{"compound": "am-SiO2 with a surface OH concentration of 4.1 per nm²", "system": "C atom (in C7H6O; bonded to H and 2 C; one of 5 alike) of reacted benzaldehyde (inserted into a surface Si-O bond), adsorbate coverage of 0.69 per nm²", "method": "PBEsol ΔSCF on r2SCAN+rVV10 geometries", "remark": "not checked against measurements; one small patch, and a learned potential made the glass; the surface is metastable, as it has a lower form; other products may be lower", "core-level C 1s binding-energy shift (relative to C bonded to H and 2 C in gaseous benzaldehyde, a mean over 5 such atoms) [eV]": -0.63}
{"compound": "m-hafnium(IV) oxide", "system": "vanadium at the Hf position, charge -1, spin 1, about C1 symmetry, nucleus: O with 3 Hf at 2.12 to 2.21 Å and 1 V at 2.18 Å, 2.18 Å from the atom with the most spin", "method": "r2SCAN on HSE06 geometries", "¹⁷O C_Q [MHz]": -0.97, "net unpaired spin inside the atomic Voronoi polyhedron [electrons]": 0.015}